Simulation summary

## gas-phase ion-pair formation e⁻ + LaCl2(OMe) → LaCl2⁺ + OCH3⁻ + e⁻
ωB97M-V//ωB97X-D3(BJ) results
remark: not checked against measurements
thermodynamic threshold energy at 0 K: 9.43 eV

## H-passivated Si(100)-(2×1), each dimer atom bonded to one H, reaction Si-H* + Si(nPr)(OMe)3 → Si-Si(nPr)(OMe)2* + MeOH (ligand exchange on a hydrogen-ended surface), 1.18 nm² supercell
r²SCAN+rVV10 results
zero-point energy correction to the activation energy from the adsorbed state: 0.06 eV
zero-point vibrational contribution to the energy of the activated complex, relative to the separated reactants: 0.07 eV
change in zero-point energy on adsorption, before reaction: 0.01 eV
zero-point energy correction to the reaction energy from the separated reactants to the separated products: 0.03 eV